PET-OMat-S (machine-learned potential) run on LaMnP2 in R-3m finished: volume = 18.6 Å³ per atom
GGA-PBEsol run on Ba2TlPCl2 in P-6m2, +4.5% biaxial strain in the (0001) plane finished: volume = 35.3 Å³ per atom
PET-OMat-S (machine-learned potential) run on Pb4CdS2Se3 in R3m, no. 160 finished: volume = 27.5 Å³ per atom
MACE-MPA-0 (machine-learned potential) run on Cd4SSe2Te in P4/mmm finished: volume = 24.5 Å³ per atom
HSE run on YFeIn in C2/m, no. 12 (remark: doubtful: it relaxed to a cell whose proportions differ from the given one's by over 8%) finished: calculated energy band gap = 0.00 eV
HSE run on ZnTl3AsSe4 in P1 finished: enthalpy of formation = -0.30 eV atom⁻¹
r²SCAN run on Fe5Pt4Ni in Pmmm, no. 47 finished: magnetic moment per atom = 1.80 μB per atom
TASK run on Ag2MgGeS4 in I-42m, no. 121 finished: electron band mass = 0.24 mₑ